DFT results

Hafnium-site magnesium paired with hafnium-site niobium in baddeleyite-type HfO2 (charge -2, spin 1/2, about C1 symmetry, nucleus: O with 3 Hf at 2.15 to 2.25 Å and 1 Nb at 2.18 Å, 2.18 Å from the atom with the most spin) was studied in HSE06, where its principal ¹⁷O hyperfine value (smallest in size) equals 5.14 MHz, its principal ¹⁷O hyperfine value (middle in size) equals -5.92 MHz, its principal ¹⁷O hyperfine value (largest in size) equals 6.12 MHz and its core-polarization part of the isotropic ¹⁷O hyperfine coupling equals 1.65 MHz.

Within HSE06 ΔSCF on r2SCAN geometries, an O atom (of a hydroxyl; neighbours Zn at 1.93 Å (which has 4 O), Zn at 1.93 Å (4 O); H at 1.022 Å; 1.02 Å from the defect) at interstitial H (charge -1; as a hydroxyl; nearest metals Zn at 2.4 Å, Zn at 2.6 Å, Zn at 2.7 Å, Zn at 2.9 Å and Zn at 3.0 Å) in amorphous In-Zn oxide (In:Zn = 1:5) (remark: a learned potential made the glass; it may ionize in a larger cell; metals trap two of the electrons, and in HSE06 such forms are almost never as stable as charge +1; without the cell's charged background, about 0.2 eV higher per unit of positive charge) is found to have a core-level O 1s binding-energy shift (relative to its element's mean in the defect-free film) of 0.32 eV.

Within r2SCAN, the R3m phase of InGaZnO4 with yttrium impurities occupying 6.25% of the zinc lattice sites (7.7×10²⁰ per cm³) (crystal with Ga and Zn segregated by layer, superlattice of neutral dopant atoms, dopant-free r2SCAN cell parameters) (remark: not checked against measurements) is found to have a mean linear lattice strain if the cell were freed of 0.360 %, a lattice strain along c if the cell were freed of 0.608 %, a lattice strain perpendicular to c if the cell were freed of 0.236 %, a linear lattice strain per dopant density of 4.70 Å³ and a computed change in the band gap from the dopants' lattice strain alone of -0.048 eV.

Within r2SCAN, a near-interface V_Ga for Si3N4 on polar-face Al0.25Ga0.75N (Al0.25Ga0.75N side of interface 1 (metal face (0001), against Si3N4), 5.8 Å deep, coordinated by 4 N) (remark: one site in one model; the defect moves or rebonds away from this site; the same calculation in HSE06 missed its lab check) is found to have a transition level above valence band of Al0.25Ga0.75N (+3/0) of 0.30 eV.

Within r2SCAN on PBEsol geometries, amorphous Ir72Ta18N10 (melt-quenched) (remark: a learned potential made the glass) is found to have a density of states at the Fermi level of 0.72 states/(eV atom).

O on As's site next to interstitial H in zinc-blende GaAs in F-43m (net spin 1 μB at charge +1 and 0 μB at charge 0, in a metastable form at charge 0) was studied in DD-r2SCAN + one-dimensional multiphonon theory with HSE06 coupling (remark: one charge is never the lowest (negative U); it has rearranged away from the named sites; one vibration describes it poorly; from an extrapolated curve; such values missed their lab check badly, and real capture can be far faster), where its direct multiphonon capture cross-section at 300 K (hole capture at charge 0) equals 1e-15 cm².

Within DD-PBE0 on HSE06 geometries, a silicon-on-carbon antisite paired with silicon-site titanium in 4H-SiC (4H polytype, charge +3, spin 1/2, on the quasi-cubic site of C and the quasi-cubic site of Si, about Cs symmetry, nucleus: C with 4 Si at 1.88 to 1.91 Å, 3.21 Å from the atom with the most spin, mean of 2 alike) (remark: the ground state is unsure) is found to have an isotropic ¹³C hyperfine coupling a of 32.5 MHz, an axial ¹³C hyperfine coupling b (A∥ = a + 2b) of 5.39 MHz and a net spin on the atom (in its Voronoi cell) of 0.055 electrons.

Within PBE0-D3(BJ)/SMD//B3LYP-D4, the breaking of the Si-N bond in a cluster model of SiCN, Si(CH3)(OH)2-NHSiH3, on reaction with H2F3⁻ in the aqueous phase (3 extra explicit H2O, [etchant] = 1 M, associative alternative to the lowest pathway found) (remark: this method missed its lab check; ωB97M-V's Si-N barriers are far below those from measured etch rates) is found to have a Gibbs energy barrier at 25 °C (largest rise from the reactants or any minimum reached first) of 61.2 kJ/mol.